Simulation summary

1. GaN (space group P63mc) with 2.08% Be occupancy of the Ga sites (9.2×10²⁰ Be atoms per cm³), periodic dopants in the neutral charge state, lattice vectors of the r2SCAN-relaxed undoped host: r²SCAN (remark: the same calculation in HSE06 missed its lab check) SOC correction to m*_opt for the undoped host with rigid bands filled to the same hole density 0.0 %
2. H-segregated Ru(0001)/TiN(001) coincidence interface, A = 1.01 nm² per solute, coincidence lattice of 16:11 surface meshes, azimuthal rotation 4.3°, TiN strained by 3.1% and -0.2%: RPBE (remark: the same calculation in r2SCAN missed its lab check; an idealized interface, with no sites tried inside the TiN) Rice-Wang ΔW_sep per solute, solute retained on the cleaved TiN surface (< 0 embrittling) 0.16 eV
3. splitting of a free SO2F2 molecule into neutral SOF2 and O fragments: PBE0-D3(BJ)//ωB97X-D3(BJ) (remark: not checked against measurements) BDE at 0 K 4.17 eV
4. layered hexagonal GaN doped with 8.33 cat% Y, held flat, epitaxial constraint: wurtzite-phase (0001), biaxial strain -1%, single quasirandom configuration, Ga44Y4N48: HSE06 on r2SCAN+rVV10 geometries (remark: not checked against measurements) energy relative to the wurtzite film 548.1 meV per formula unit
5. vapor-phase SiH2 insertion into a bond of SiBr4 producing SiH2BrSiBr3: CCSD(T)//ωB97X-D3(BJ) (remark: the same calculation in ωB97M-V missed its lab check on activation energies; its basis overbinds saddles with such heavy atoms, so the barrier is probably too low) ΔH‡(298 K) relative to separated reactants on the singlet surface -8.8 kJ/mol
6. Cl at an interstitial site in amorphous In-Ga-Zn oxide (In:Ga:Zn = 2:2:1 at. ratio), at a site where it rests at charge -1 as a chloride ion, with Cl bonded to In at 2.42 Å, In at 2.58 Å, Zn at 2.62 Å, In at 2.64 Å, Fermi level at the conduction band minimum, against ½Cl2: HSE06 (relaxed in HSE06) (remark: a learned potential made the glass; not checked against measurements; one site in one model) defect formation energy, q = -1 0.32 eV
7. Li8Pb3 intermetallic (space group R-3m), DFT-r2SCAN optimised crystal structure: LAK average Fermi velocity 8.34 ×10⁵ m/s
8. amorphous Al2O3 with 7.2 OH/nm², Mo(CO)6 adsorbed on a full inhibitor layer of aniline (bound by aniline + OH* → C6H6N* + H2O; 4.5 per nm²), in-plane cell area 1.11 nm²: transition-state theory on ωB97M-V//r2SCAN+rVV10 (remark: not checked against measurements; one patch of a glass that a learned potential made; the slab has a lower form; with estimated vibrations) 150 °C rate constant for desorption as the intact molecule, as log10(k/s⁻¹) 12.9
9. hydroxylated monoclinic HfO2(-111) with 2.3×10¹⁴ cm⁻² terminal and 2.3×10¹⁴ cm⁻² bridging OH groups, reaction Ru(chd)(CO)3 → Ru(chd)(CO)2* + CO (neutral ligand's displacement; chd = 1,3-cyclohexadiene), in-plane supercell area 1.31 nm²: r2SCAN+rVV10 (remark: not checked against measurements) adsorption energy before reaction (negative if bound) -1.04 eV, reaction energy from separated reactants to separated products 0.25 eV, reaction energy from separated reactants to separated products, best site found 0.16 eV, ΔE_rxn from the separated reactants to the adsorbed products, prior to desorption -0.05 eV, desorption energy of the gaseous product 0.29 eV
10. aqueous [VO2(C2O4)(H2O)]⁻, distorted trigonal bipyramidal, singlet, ligand bound by 2 carboxyl O; ligand, in any protonation state: oxalate: B3LYP-D4/C-PCM with no outer waters O–H bond length of the H with the most positive partial charge 0.973 Å, zero-point energy 153.6 kJ/mol, coordination number of V 5
11. amorphous phase of In-Ga-Zn-O with 1:4:1 cation stoichiometry, O atom (bonded to 1 In and 2 Ga; 2.69 Å from the defect) at an O vacancy holding one H (charge +1; as H on metal; the missing O was bonded to 1 In and 2 Ga; nearest metals Ga at 1.7 Å, Ga at 1.9 Å, In at 2.2 Å, Ga at 3.4 Å and In at 3.4 Å): r²SCAN (remark: not checked against measurements; a learned potential made the glass; without the cell's charged background, about 0.2 eV higher per unit of positive charge; with the core hole its sign may differ) initial-state O 1s core-level binding energy shift relative to the O average in the defect-free film 0.38 eV, initial-state O 1s core-level shift (CLS) from the same atom's binding energy in the pristine structure 0.16 eV
12. a-SiC:H with 42 at.% H (modeled as Si40C44H60), one He atom: transition-state theory on r2SCAN+rVV10 (remark: not checked against measurements; the glass is a bond-switching model; uncertain by an order of magnitude or more; a real film may be far more permeable) base-10 logarithm of the dilute-gas permeability P in mol/(m s Pa) at 25 °C, median across 5 cells -23.6, base-10 logarithm of the dilute-gas permeability P in mol/(m s Pa) at 200 °C, median across 5 cells -19.8, base-10 logarithm of the dilute-gas permeability P in mol/(m s Pa) at 400 °C, median across 5 cells -17.8
13. antipolar orthorhombic (Pbca) Hf0.5Zr0.5O2 with La on 3.12% of the cation sites, Sc on 3.12% of the cation sites and compensating vacancies on 1.56% of the O sites, stress-free, one quasi-random Hf15Zr15LaScO63 cell: DFT-LDA (remark: not checked against measurements) relative energy (polar Pca2_1 phase = 0) -14.1 meV per formula unit
14. C-doped Σ5 (310)[001] symmetric tilt grain boundary of bcc Mo, site of lowest segregation energy, one solute atom per 0.78 nm²: r²SCAN nearest Mo neighbor distance of the C solute 2.20 Å, C solute charge from Bader analysis -1.51 e, V_Voronoi of the C solute 10.3 Å^3
15. amorphous TiO2 with 4.1 OH/nm², reaction O-H* + Ru(tmm)(CO)3 → O-Ru(CO)3(tmm·H)* (Ru(tmm)(CO)3 = tricarbonyl(trimethylenemethane)ruthenium) at a full inhibitor layer of acetylacetone (enol) (bound by Hacac + OH* → C5H7O2* + H2O; 2.0 per nm²), in-plane cell area 1.46 nm²: rev-vdW-DF2//r2SCAN+rVV10 (remark: not checked against measurements; from a constrained structure, not a true saddle; one patch of a glass that a learned potential made) E_TS relative to the separated reactants 0.79 eV, surface reaction barrier starting from the adsorbed state 1.49 eV, transition-state destabilization by the inhibitor (positive if raised), inhibited minus uninhibited surface at their respective best sites 0.44 eV
16. gas-phase dissociative ionization e⁻ + GaMe(OEt) → Ga(OEt) + CH3⁺ + 2 e⁻: PBE0-D3(BJ)//ωB97X-D3(BJ) (remark: not checked against measurements) thermochemical threshold E_th(0 K) 10.93 eV
17. S substituting for Mo at the coincidence interface of tetragonal MoSi2(110) with N-terminated wurtzite AlN(000-1), A = 0.71 nm² per solute, coincidence lattice of 4:9 surface meshes, azimuthal rotation 0.1°, AlN strained by -2.8% and -3.1%: r²SCAN (remark: this method missed its lab check; an idealized interface, with no sites tried inside the AlN; the conductor would break within itself first; the fracture surfaces are metastable) Rice-Wang ΔW_sep per solute, solute retained on the cleaved MoSi2 surface (< 0 embrittling) -4.04 eV, change in ideal work of separation per unit area on solute segregation, solute remaining on the MoSi2 surface -0.91 J m-2
18. oxygen vacancy (V_O) in amorphous indium gallium zinc oxide with In:Ga:Zn = 2:1:1, 171-atom cell, configuration 8: HISS + transition-state theory with r2SCAN prefactors (remark: a learned potential made the glass; not checked against measurements) common logarithm of the defect's diffusion coefficient in cm² s⁻¹, charge state +2, 100 °C -23.6, common logarithm of the defect's diffusion coefficient in cm² s⁻¹, charge state +2, 200 °C -19.0, common logarithm of the defect's diffusion coefficient in cm² s⁻¹, charge state +2, 300 °C -16.1, common logarithm of the defect's diffusion coefficient in cm² s⁻¹, charge state +2, 400 °C -14.0
19. amorphous In-Zn-O with In:Zn = 1:1, H atom (neighbours Zn at 1.70 Å (which has 5 O), In at 2.07 Å (4 O), In at 2.43 Å (5 O); nearest O at 2.40 and 2.41 Å) with the most spin in its sphere at interstitial H (charge 0; as H on metal; nearest metals Zn at 1.7 Å, In at 2.1 Å, In at 2.4 Å, In at 3.0 Å and In at 3.3 Å): HSE06 on r2SCAN geometries (remark: a learned potential made the glass; the structure isn't a minimum in HSE06; this form is never the stable one in HSE06) A_iso(¹H) 734 MHz, ¹H hyperfine interaction along the principal axis of weakest coupling 730 MHz, intermediate-magnitude principal value of the ¹H hyperfine tensor 735 MHz, ¹H hyperfine interaction along the principal axis of strongest coupling 738 MHz
20. Si-O bond breaking by H3PO4(aq) in SiO2 modeled as a Si(OSiH3)2(OH)-OSiH3 cluster, 3 extra explicit H2O, [etchant] = 1 M, second alternative to the lowest path found, associative: ωB97M-V/C-PCM//B3LYP-D4 (remark: this method missed its lab check) Gibbs free energy barrier at 25 °C (largest rise from the reactants or any preceding minimum) 97.5 kJ/mol
21. polar orthorhombic (Pca21) HfO2 with Y on 6.25% of the cation sites, Ti on 3.12% of the cation sites and compensating vacancies on 1.56% of the O sites, stress-free, one quasi-random Hf29Y2TiO63 cell, single domain, axis 1 the long one and 3 along the polarization as counted from fluorite: r²SCAN (remark: not checked against measurements) piezoelectric charge constant d33 -1.3 pm/V, piezoelectric charge constant d31 -4.4 pm/V, piezoelectric charge constant d32 -1.7 pm/V, piezoelectric charge constant d15 -3.2 pm/V, piezoelectric charge constant d24 7.5 pm/V, d33,f (clamped film, along c) -2.97 pm/V
22. model 2 of the a-SiO2/a-InGaZnO4 interface with a nearby O vacancy and added N, 3.2 Å from interface 1 on the amorphous InGaZnO4 side: HSE (remark: one site in one model; shallow levels aren't counted) stable charge state at the a-InGaZnO4 VBM 1 e, thermodynamically stable charge state for E_F at the a-InGaZnO4 CBM -1 e
23. interstitial O in a TaN(001)/a-HfO2/TaN(001) stack, z = 6.6 Å from the electrode's outer plane, interface 1, within a-HfO2, 8.0×10¹³ cm⁻²: r²SCAN (remark: one site in one model; the defect moves or rebonds away from this site) Bader electrons gained by the electrode from the defect -0.48, Bader effective charge of the O atom (negative = electrons gained) -1.33 e, d(O–Hf), shortest bond of the O atom 2.01 Å
24. α-quartz SiO2, Cu_i, lowest formation energy configuration for each q: HSE (remark: a doubtful state; it may have changed its form; not checked against measurements) E_form(ε_biax = +2%) − E_form(ε_biax = 0), (001) plane, q = -1, E_F = E_V -511 meV
25. aqueous oxidation of the Ge-Ge bond of GeH3-GeH3 (a cluster model of germanium) by H2O2, 3 extra explicit waters, c(etchant) = 1 mol/L, oxidation in one step: ωB97M-V/SMD//B3LYP-D4 (remark: this method missed its lab check; B3LYP-D4 and ωB97M-V disagree, so the saddle may be misplaced; probably too high, as this functional overestimates saddles with a long O-O bond; ωB97M-V's barriers for Ge and SiGe are far above those from measured etch rates) ΔG‡ component at 25 °C from the electronic energy in vacuum 86.7 kJ/mol, continuum solvation term of the activation Gibbs energy ΔG‡ at 25 °C 50.8 kJ/mol, contribution of the zero-point energy change to the free energy of activation at 25 °C -2.4 kJ/mol, thermal enthalpy contribution to the Gibbs free energy of activation at 25 °C 1.0 kJ/mol, −TΔS‡ at 25 °C 46.9 kJ/mol
26. rhenium substituting for molybdenum next to one hydrogen adatom in free-standing monolayer 2H-MoTe2: HSE (remark: the same atoms are lower as another defect; such sites, shapes and spins missed their lab check) total magnetic moment (spin only) in charge state +1 1 Bohr magnetons, nearest-neighbor Re–Te distance in charge state +1 2.65 Å, Bader charge of Re for the defect in charge state +1 0.17 e, nearest-neighbor H–Mo distance in charge state +1 1.73 Å, height of hydrogen above the surface atomic plane of the 2D layer (charge state +1) 0.03 Å, Bader charge of H for the defect in charge state +1 -0.22 e
27. gas-phase reaction SiH2Br2 → SiHBr2 + H: CCSD(T)//PBE0-D3(BJ) enthalpy of bond dissociation at 298 K 377.3 kJ/mol
28. amorphous In-Ga-Zn oxide (In:Ga:Zn = 2:3:1), O atom (of a hydroxyl; neighbours Ga at 1.86 Å (which has 4 O), Ga at 2.18 Å (5 O); H at 0.990 Å; 0.99 Å from the defect) at interstitial H (charge -1; as a hydroxyl; nearest metals Ga at 2.5 Å, Ga at 2.6 Å, Ga at 2.6 Å, In at 2.9 Å and In at 2.9 Å): r²SCAN (remark: not checked against measurements; a learned potential made the glass; it may ionize in a larger cell; metals trap two of the electrons, and in HSE06 such forms are almost never as stable as charge +1; without the cell's charged background, about 0.2 eV higher per unit of positive charge; with the core hole its sign may differ) initial-state O 1s core-level binding energy shift relative to the O average in the defect-free film 0.29 eV, initial-state O 1s core-level shift (CLS) from the same atom's binding energy in the pristine structure 0.26 eV
29. the gas-phase ion-pair formation e⁻ + RhBr(CO) → RhBr⁻ + CO⁺ + e⁻: PBE0-D3(BJ)//ωB97X-D3(BJ) (remark: not checked against measurements) thermochemical threshold E_th(0 K) 14.43 eV
30. amorphous phase of In-Ga-Zn-O with 5:1:3 cation stoichiometry, Zn atom (bonded to 4 O; 2.33 Å from the defect) at interstitial H (charge -1; as H on metal; nearest metals In at 1.8 Å, In at 2.1 Å, Zn at 2.3 Å, In at 3.2 Å and In at 3.3 Å): LAK on r2SCAN geometries (remark: such values missed their lab check; a learned potential made the glass; usually not the lowest form at this charge; includes a lasting rearrangement of the glass) ⁶⁷Zn NQCC (C_Q) -24.4 MHz
31. Rh (space group Fm-3m), free-standing 1.32 nm thick (111) film, 6 atomic layers, 300 K, current along [1-21]: PBEsol on rescaled r2SCAN geometries (remark: not checked against measurements; functionals differ widely on its moments) conductance per unit width in the ballistic limit (Fermi energy shifted by -0.2 eV) 34.2 G₀/nm, conductance per unit width in the ballistic limit (Fermi energy shifted by -0.1 eV) 33.6 G₀/nm, conductance per unit width in the ballistic limit (Fermi energy shifted by +0.1 eV) 29.9 G₀/nm, conductance per unit width in the ballistic limit (Fermi energy shifted by +0.2 eV) 29.8 G₀/nm
32. amorphous InGaZnO4 (a-InGaZnO4), O atom (neighbours Ga at 1.83 Å (which has 4 O), Zn at 1.98 Å (5 O), In at 2.04 Å (5 O)), melt-quench model no. 3, without defects: LAK ΔSCF on r2SCAN geometries (remark: not checked against measurements; a learned potential made the glass) ΔBE(O 1s) relative to the O mean in the defect-free film -0.02 eV